With HSE06, we obtain for hexagonal SrRh6Ge3Si (space group P-6m2) a density of states within about 0.4 eV of the Fermi energy of 0.282 states/eV per atom.

Calculations on a gold substitutional on silver in cubic CaMgAgGa (space group F-43m) (1 out of 8) with r²SCAN yield a density of states within about 0.4 eV of the Fermi energy of 0.412 states/eV per atom.